{"formula": "OsZnZr", "sg": "#63", "xc": "a learned potential, which relaxed it where DFT didn't", "MLIP-optimized volume [Å³ per atom]": 16.92, "formation energy E_f from a purely MLIP-based relaxation [eV atom⁻¹]": -0.292, "distance to the convex hull for the structure optimised solely with a machine-learnt potential [meV per atom]": 140}
{"formula": "MgRu2Y3", "sg": "#123", "xc": "r2SCAN+rVV10", "largest plasma energy ħω_p along any direction [eV]": 4.44, "difference between the maximum and minimum plasma frequencies [eV]": 0.10}